Calculated properties

| crystal | system | theory | largest displacement of a host atom [Å] | strain energy of the host lattice [eV] |
|---|---|---|---|---|
| atomic oxygen incorporated interstitially just below the Si-terminated (10-12) facet of NbSi2 | 1.0 O/nm², most stable site at depth ≤ 2.15 Å | rev-vdW-DF2 | 1.13 | 1.47 |
| subsurface interstitial B under the Si-terminated tetragonal MoSi2(112) surface | 1.2 B atoms/nm², most stable site 2.15 to 4.3 Å deep | rev-vdW-DF2 | 0.48 | 1.51 |
| subsurface interstitial F under the Si-terminated NiSi2(111) surface | 2.0 F atoms/nm², most stable site 2.58 to 5.16 Å deep | rev-vdW-DF2 | 0.09 | 0.13 |
| TS for inward diffusion of H at Ru(0001) | H coverage 1.7 atoms/nm², between the most stable surface site and the most stable subsurface site up to 2.15 Å deep | rev-vdW-DF2 | 0.13 | 0.28 |